[SCAN+rVV10] HfTiSe2Te2 [P3m1, trigonal]: density of states within about 0.4 eV of the Fermi level = 0.369 states/eV per atom
[WC] AuCu2 [I4/mmm, tetragonal], Ag dopant on an Au site (AgAu), 6.25% Ag: density of states within about 0.4 eV of the Fermi level = 0.292 states/eV per atom
[r2SCAN+D3(BJ)] Pd3Sn2S2 [I2_13, cubic], neutral missing Sn atom (VSn), 28-atom cell (remark: doubtful: the cells may differ in a second way, such as a distortion that only some of them made, so their differences needn't come from the stated change): density of states within about 0.4 eV of the Fermi level = 0.325 states/eV per atom
[DFT (PBEsol)] Sc3Te2Se2 [P-1, triclinic]: density of states within about 0.4 eV of the Fermi level = 0.340 states/eV per atom
[DFT (r2SCAN)] HfPtGe [P31m, trigonal], neutral missing Ge atom (VGe) (next to 3 Hf and 6 Pt), 27-atom cell: density of states within about 0.4 eV of the Fermi level = 0.397 states/eV per atom
[DFT (PBEsol)] CaZn4Si3 [P4/mmm, tetragonal], neutral missing Si atom (VSi) (8-fold site), 32-atom cell: density of states within about 0.4 eV of the Fermi level = 0.231 states/eV per atom
[r2SCAN+SOC] HfZr3In4N8 [I4mm]: density of states within about 0.4 eV of the Fermi level = 0.170 states/eV per atom
[hybrid DFT (HSE06)] MoCrC2 [P-3m1, trigonal]: density of states within about 0.4 eV of the Fermi level = 0.339 states/eV per atom
[DFT (PBEsol)] Pt4Sn [C2/c, monoclinic]: density of states within about 0.4 eV of the Fermi level = 0.618 states/eV per atom
[DFT (PBEsol)] mu-Ta7Ni6: density of states within about 0.4 eV of the Fermi level = 0.928 states/eV per atom
[DFT (PBEsol)] ZrTiMo2Ge2 [Pmn2_1, orthorhombic]: density of states within about 0.4 eV of the Fermi level = 0.525 states/eV per atom, energy of mixing from ZrMoGe and TiMoGe in the Pnma structure = 11.90 meV/atom
[r2SCAN+rVV10] Ti5O9 [P-1], Mn substituting for Ti (site 1 of 6), 1 in 10: density of states within about 0.4 eV of the Fermi level = 0.395 states/eV per atom, spin polarisation near the Fermi level = 46.82 %, net spin moment of the cell = 6.994 μB, largest spin moment on one atom = 4.027 μB